With LDA, we obtain for the (110) WRhPt surface [I4mm, tetragonal] (7.8 Å thin film) (remark: doubtful: it includes the strain energy of another functional's geometry) a surface energy of 3.4 J/m².
Calculations on the (100) surface of LaPtGa2Al [Imm2] (12.8 Å film) with PET-OMat-S (machine-learned potential) yield a surface energy of 1.1 J/m².